Calculated properties

When adsorbed PH3 on the hydroxylated (001) surface of monoclinic ZrO2, with 7.5 bridging OH groups per nm² (associative (non-dissociative) adsorption at 0.93 nm⁻²) is calculated with r2SCAN+rVV10, the adsorption-induced deformation energy of the surface is 0.20 eV, the deformation energy of the adsorbate is 0.03 eV, the interaction energy between the distorted adsorbate and distorted surface is -0.76 eV, the E_ads,nl (nonlocal dispersion part of the adsorption energy) is -0.22 eV, the change in zero-point vibrational energy on adsorption is 0.07 eV and the highest harmonic wavenumber of the adsorbate is 2447 cm^-1.

When a Fe-for-B substitution in c-boron nitride (charge -1, spin 2, about D2d symmetry, nucleus: N with 4 B at 1.56 to 1.59 Å, 3.0 Å from the atom with the most spin, mean of 8 alike) is calculated with DD-PBE0 on HSE06 geometries, the a_iso(¹⁴N) is 0.37 MHz, the dipolar hyperfine coupling T of ¹⁴N (A∥ = A_iso + 2T) is 0.21 MHz, the ¹⁴N nuclear quadrupole coupling constant is -0.19 MHz and the Voronoi atomic spin population ρ is 0.005 electrons.

We ran r2SCAN on HSE06 geometries on the Mg-Mg pair (Mg_{Ga}–Mg_{Ga}) in β-gallium sesquioxide (C2/m, No. 12) (charge +1, spin 3/2, on the Ga site with 6 O at a mean 2.00 Å and the Ga site with 6 O at a mean 2.00 Å, about C1 symmetry, nucleus: O with 2 Ga at 1.90 Å and 1 Mg at 2.11 Å, 4.93 Å from the atom with the most spin) (remark: in a test radical the isotropic part was over 25% off the all-electron value) and found that its ¹⁷O Fermi contact term is -28.8 MHz and its axial component of the ¹⁷O hyperfine tensor, (A∥ − A_iso)/2 is -28.8 MHz.

We ran rev-vdW-DF2 on the band of the symmetric Ru-C stretch of C bonded to O and Ru (one mode per cell) at the reacting site after the step Ru(chd)(CO)3 → Ru(chd)(CO)2* + CO (chd = 1,3-cyclohexadiene) on β-Si3N4(0001) (NH2: 6.0 nm⁻², NH: 6.0 nm⁻²) (1.5 nm² per periodic cell) (remark: such values missed their lab check in r2SCAN+rVV10; the product may have lower forms; less sure, as it couples to atoms that were held) and found that its ν̃_harm is 484 cm^-1.

We ran HSE06 on r2SCAN+rVV10 geometries on monoclinic P21/c ZrO2 with uncompensated V_O on 3.12% of the O sites (pseudomorphic to the polar phase's (111) plane biaxially strained by 0%, adopting its own minimum-energy orientation, Zr32O62 cell) (remark: not checked against measurements; the monoclinic phase is strongly distorted) and found that its computed band gap (counting any defect levels) is 1.79 eV.

When an H atom (neighbours Ga at 1.55 Å (which has 3 O); nearest O at 2.54 and 2.73 Å) at an O vacancy holding one H (charge 0; as H on metal; the missing O was bonded to 2 Ga and 1 Zn; nearest metals Ga at 1.8 Å, Ga at 1.8 Å, Ga at 3.5 Å, Zn at 3.6 Å and Zn at 3.6 Å) in amorphous oxide of Ga and Zn in the atomic ratio 1:1 is calculated with LAK on r2SCAN geometries (remark: not checked against measurements; a learned potential made the glass; this form is never the stable one in HSE06), the ¹H a_iso is 137 MHz, the ¹H hyperfine interaction along the principal axis of weakest coupling is 131 MHz, the middle eigenvalue of the ¹H hyperfine matrix (ordered by magnitude) is 133 MHz and the largest-magnitude principal value of the ¹H hyperfine tensor is 148 MHz.

We ran RPBE//rev-vdW-DF2 on O2(ads) → 2 O(ads) on the Ru(0001) surface with a preadsorbed Me-amd coverage of 3.1 nm⁻² (1.59 nm² cell, Me-amd: N,N'-dimethylacetamidinate) (remark: not checked against measurements) and found that its reaction energy for separately adsorbed reactants and products is -3.22 eV.

When a Zn atom (bonded to 4 O; 2.44 Å from the defect) at an O vacancy (charge +2; the missing O was bonded to 1 Ga and 3 Zn; nearest metals Zn at 2.3 Å, Zn at 2.4 Å, Zn at 2.7 Å, Ga at 3.0 Å and Ga at 3.5 Å) in amorphous oxide of Ga and Zn in the atomic ratio 1:2 is calculated with HSE06 on r2SCAN geometries (remark: such values missed their lab check; a learned potential made the glass), the ⁶⁷Zn NMR quadrupolar coupling parameter C_Q is 32.3 MHz.

When the gas-phase protolysis Sc(Me-amd)3 + CH3OH → Sc(Me-amd)2(CH3O) + HMe-amd (HMe-amd: N,N'-dimethylacetamidine, Me-amd: N,N'-dimethylacetamidinate) is calculated with transition-state theory with Eckart tunneling on ωB97M-V//ωB97X-D3(BJ) (remark: this method missed its lab check on rates; overstated, as the saddle lies below the reactants), the log₁₀ of the rate coefficient in cm³ molecule⁻¹ s⁻¹ at 100 °C in the high-pressure limit is -9.9, the log₁₀ of the rate coefficient in cm³ molecule⁻¹ s⁻¹ at 200 °C in the high-pressure limit is -11.0, the log₁₀ of the rate coefficient in cm³ molecule⁻¹ s⁻¹ at 300 °C in the high-pressure limit is -11.8 and the log₁₀ of the rate coefficient in cm³ molecule⁻¹ s⁻¹ at 400 °C in the high-pressure limit is -12.4.

When a surface Al atom (bonded to 6 Al, and to Cl and W of the adsorbate; 0.3 Å above the adsorbate-free surface's top heavy atom) beside the adsorbed product of the step WCl5 → WCl4* + Cl* on bare Al(111) (coverage 0.91 per nm²) is calculated with r2SCAN ΔSCF on r2SCAN+rVV10 geometries (remark: its lab check passed, but had no case like this; the product may have lower forms), the Al 2p3/2 BE (vs. EF, one-point calibration to experiment) is 73.20 eV, the ΔBE(Al 2p3/2) vs. the substrate peak is 0.55 eV, the initial-state term of ΔEB(Al 2p3/2) relative to the substrate line is 0.50 eV and the ΔBE_final(Al 2p3/2) vs. substrate peak is 0.05 eV.

We ran r2SCAN on HSE06 geometries on the Sn-W pair (Sn_{Hf}–W_{Hf}) in monoclinic hafnium(IV) oxide (P2_1/c, No. 14) (charge -2, spin 1, about C1 symmetry, nucleus: O with 3 Hf at 2.08 to 2.35 Å and 1 W at 2.21 Å, 2.21 Å from the atom with the most spin) and found that its ¹⁷O quadrupole coupling constant is -1.87 MHz and its Voronoi atomic spin population ρ is 0.047 electrons.

When the Si-F pair (Si_{Ge}–F_{i}) in diamond-cubic germanium (charge state +1, C1 symmetry, experimental lattice parameters) is calculated with RPBE, the defect bond length d_Si-F from a single-k-point calculation in the 64-site supercell is 1.713 Å.